{"compound": "ScNiP", "space_group": "No. 62", "system": "V_Sc[0] center, under scandium-rich conditions", "method": "r2SCAN meta-GGA", "defect formation energy [eV]": 3.62}
{"compound": "8H-zinc sulfide", "system": "V_S[0] center, Wyckoff 2b, x = 1/3, y = 2/3, z = 0.84, under sulfur-rich conditions", "method": "r2SCAN meta-GGA", "defect formation energy [eV]": 4.02}